Calculated properties

The (10-11) surface plane of W6Ni7 (space group R-3m) (8.0 Å film) was studied in HSE06, where its calculated band gap equals 0.00 eV.

Within r2SCAN, Sc4Ni2GaGe4 (space group C2/m) is found to have a bulk modulus K of 111 GPa.

Within HSE06, Hg substituting for Al in Ga2AlNP2 (space group I-4m2) (1 in 5) is found to have a calculated largest eigenvalue gap in the neighborhood of the Fermi level of 1.005 eV and a calculated highest occupied to lowest unoccupied eigenvalue gap of 0.000 eV.

A (100)-oriented slab of PtSiS (about 9 Å thick, with O for the outermost S) was studied in r2SCAN, where its calculated direct band gap equals 0.817 eV.

A (100) film of AgIn (about 13 Å thick (on the ordered crystal's own axes), with Bi for the outermost In) was studied in r2SCAN, where its DOS near EF (about ±0.2 eV) equals 0.305 states/eV per atom.

Within rev-vdW-DF2, Bi substituting for Sn in Mg7InSn2 (space group I4/mmm) (25% Bi) is found to have a DOS near EF (about ±0.4 eV) of 0.304 states/eV per atom.

Within HSE06, vanadium-site Ta (Ta_V) in zircon-type ScVO4 (1 in 6) (remark: doubtful: it includes the strain energy of another functional's geometry) is found to have a substitution energy E_sub of -0.51 eV.

Within MS0, Pd-site Au (Au_Pd) (site 2 of 3) in La2Pd4AgSi3 (space group P-4m2) (1 in 16) (remark: doubtful: it includes the strain energy of another functional's geometry) is found to have a substitution energy E_sub of 0.44 eV.

The (110) surface plane of Pt3AuZn4 (space group P4/mmm) (6.0 Å film) was studied in PBEsol, where its surface energy equals 1.64 J/m^2.

Within HSE06, the (100) surface plane of InSnBi (space group I4mm) (7.2 Å film) (remark: doubtful) is found to have a DOS near EF (about ±0.2 eV) of 0.290 states/eV per atom.

Pb4CdSe2Te3 (space group Cm) was studied in TPSSh, where its calculated largest eigenvalue gap in the neighborhood of the Fermi level equals 0.965 eV and its calculated highest occupied to lowest unoccupied eigenvalue gap equals 0.965 eV.

The (010) surface plane of Zn5S2SeTe2 (space group Cm) (4.0 Å film) was studied in LDA (remark: doubtful: it includes the strain energy of another functional's geometry), where its surface energy equals 0.45 J/m^2.

Ga7As5Sb2 (space group Cm) was studied in r2SCAN, where its unit-cell parameter a equals 7.110 Å, its unit cell dimension b equals 4.106 Å and its length of lattice vector c equals 23.59 Å.

Within r2SCAN, a neutral missing O atom (V_O) (site 2 of 2) in NaBaTa2O6 (space group Cmmm) (30-atom cell, from the pure elements) is found to have a formation energy E_f of 7.02 eV.

Within PET-MAD-S 1.6 (machine-learned potential), neutral interstitial H (H_i) in Pb3Sn2HgTe6 (space group Pm) (24-atom cell, from the pure elements) is found to have a formation energy E_f of 1.20 eV.

The (101) surface of RhPd5 (space group P4/mmm) (10.6 Å film) was studied in OFR2, where its calculated band gap equals 0.00 eV.

The (001) surface plane of FeCu8 (space group I4/mmm) (7.1 Å film) was studied in r2SCAN (remark: not the ground state), where its DOS near EF (about ±0.2 eV) equals 0.456 states/eV per atom, its spin polarisation near the Fermi level equals -24.04 % and its maximum site-projected spin moment equals 3.310 Bohr magnetons.

Within r²SCAN+SOC, Cs2PdSe2 (space group Immm) is found to have a cell volume per atom of 32.7 Å^3/atom.

Within r2SCAN, Sr3Zn3CdIn2Ga6 (space group C2) is found to have a crystal density of 6.118 g/cm3, a mean NN distance of 2.742 Å, a unit-cell parameter a of 6.235 Å, a unit cell dimension b of 11.31 Å, a length of lattice vector c of 9.868 Å and an interaxial angle β in the conventional cell of 108.0 degrees.

Within HSE06, a neutral missing Ge atom (V_Ge) in Lu2Ge2O7 (space group C2/m) (33-atom cell, from the pure elements) (remark: doubtful: it includes the strain energy of another functional's geometry) is found to have a formation energy E_f of 12.28 eV.

Within r2SCAN, the (100) surface plane of Rb2CdF2Cl2 (space group I4/mmm) (11.4 Å film) is found to have a calculated direct band gap of 4.315 eV.

Within r2SCAN, O-site H (H_O) (site 1 of 3) in θ-Al2O3 (space group C2/m) (8.33% H) is found to have a total spin moment per cell of 1 Bohr magnetons and a maximum site-projected spin moment of 0.096 Bohr magnetons.

Within HSE06, the (001) surface plane of BaTiO3 (space group P21/m) (6.3 Å film) is found to have an E_vac − E_VBM of 6.10 eV.

A neutral Pd vacancy in Sr3PdGa3 (space group P-1) (28-atom cell) was studied in r2SCAN, where its DOS near EF (about ±0.4 eV) equals 0.660 states/eV per atom.

Within HSE06, B-site S (S_B) (site 2 of 2) in TaNb2AlB8 (space group P6/mmm) (1 in 32) is found to have a substitution energy E_sub of 4.24 eV.

D022-TiNi3 was studied in PBEsol (remark: without LO-TO splitting), where its ω_max(Γ) equals 269 cm-1.

Fe3PtN (space group Pm-3m) was studied in r2SCAN, where its DOS near EF (about ±0.4 eV) equals 0.686 states/eV per atom, its spin polarisation near the Fermi level equals -74.16 % and its maximum site-projected spin moment equals 2.756 Bohr magnetons.

Neutral antisite Mo on the Hf sublattice (Mo_Hf) in HfMoFe4 (space group F-43m) (24-atom cell, from the pure elements) was studied in PET-OMat-S (machine-learned potential), where its formation energy E_f equals 0.58 eV.

Neutral antisite Sc on the Bi sublattice (Sc_Bi) in Ba4ScBi3O12 (space group Im-3m) (40-atom cell, from the pure elements) was studied in WC (remark: doubtful: it includes the strain energy of another functional's geometry), where its formation energy E_f equals -6.56 eV.

Within PBEsol, Hf-site Nb (Nb_Hf) (site 1 of 3) in HfTaC2 (space group P3m1) (1 in 9) (remark: doubtful) is found to have a substitution energy E_sub of 0.77 eV.

PtPd8 (space group I4/mmm) was studied in PBEsol, where its DOS near EF (about ±0.4 eV) equals 1.698 states/eV per atom.

Within LDA, a neutral Si-on-Ni antisite (4-fold site) in LaNi2Si2 (space group P4/nmm) (30-atom cell, from the pure elements) (remark: doubtful: it includes the strain energy of another functional's geometry) is found to have a formation energy E_f of -0.06 eV.